We ran DFT (PBEsol) on a thin film exposing the (100) face of PtTi$_{2}$ (about 8 Å thick) and found that its lattice constant a is 3.132 Å, its lattice constant b is 9.487 Å, its mean distance to the nearest neighbour is 2.647 Å and its height between the outermost atoms is 6.165 Å.